Computed values

Crystal, System, Theory, Reaction entropy change ΔS at 298 K and a pressure of 1 bar [J/(mol K)], ΔZPVE from reactants to products [kJ mol⁻¹]
gas-phase protolysis Pt(acac)2 + H2O2 → Pt(acac)(OOH) + Hacac, "Hacac: acetylacetone (enol), acac: acetylacetonate", ωB97X-D3(BJ), 40.7, 0.7
gas-phase reaction ReCl5 + HCOOH → Re(HCOO)Cl4 + HCl, -, ωB97X-D3(BJ), -25.8, -10.0
gas-phase formation of GeH3SiCl3 and H2 from GeH4 and SiHCl3 by silylation, -, ωB97X-D3(BJ), -17.2, -12.2
gas-phase oxidative addition of CH4 at Ir(C2H4)(acac) to form IrH(C2H4)(acac)(CH3), acac: acetylacetonate, ωB97X-D3(BJ), -131.7, 3.7
gas-phase reaction NbF5 + PH3 → Nb(PH2)F4 + HF, -, ωB97X-D3(BJ), 6.0, 1.7
gas-phase reaction Al(CH3)2Cl + CH3CH2OH → Al(CH3CH2O)(CH3)2 + HCl, -, ωB97X-D3(BJ), -16.6, -10.4
gas-phase abstraction Ru(MeCp)2 + OH → Ru(cyclo[C(CH2)CHCHCHCH])(MeCp) + H2O, -, ωB97X-D3(BJ), 13.6, -3.0
gas-phase reaction MoH3Cl2 + H2 → MoH4Cl + HCl, -, ωB97X-D3(BJ), 24.5, 4.7
gas-phase reaction SiH2I2 + (CH3)3CNH2 → SiH2INHC(CH3)3 + HI, -, ωB97X-D3(BJ), -25.7, -11.6
the gas-phase protolysis TaF5 + HBr → TaBrF4 + HF, -, ωB97X-D3(BJ), 4.8, 4.8
gas-phase formation of AlH(CH3)Cl and Ti(CH3)Cl3 from AlH(CH3)2 and TiCl4 via ligand exchange, -, ωB97X-D3(BJ), 12.7, 0.0
gas-phase reaction Sc(NH2)Cl2 + NH3 → Sc(NH2)2Cl + HCl, -, ωB97X-D3(BJ), -0.4, -11.8